Calculated properties

| Formula | Symmetry | Functional | V/N [Å3/atom] |
|---|---|---|---|
| CdTaSb2 | P3m1 | PBE | 31 |
| SnHf3Ge4 | P-43m, No. 215 | PBE | 29 |